With r2SCAN+rVV10, we obtain for 3.12 cat.% Mg-doped tetragonal HfO2 (P42/nmc) with 1.56% compensating plus 3.12% uncompensated vacancies on the O sites (stress-free, one quasi-random Hf31MgO61 cell) (remark: the tetragonal cell is distorted, and is tetragonal only on average; the cell is held, and may deform if free; the atoms moved further after the cell was relaxed, which leaves some stress) an effective polar phonon frequency of 225 cm-1.